Al2Zn3 (R-3m, No. 166) by r²SCAN → ħω_p (intraband, unscreened) 9.99 eV, smallest principal Drude plasma energy ħω_p 9.72 eV, lowest-energy plasmon 13.84 eV, plasmonic quality factor −ε_1/ε_2 at 633 nm 1.2, percentage of solar radiation absorbed by an opaque slab 12 %, luminous transmittance of a 10 nm thick film 8 %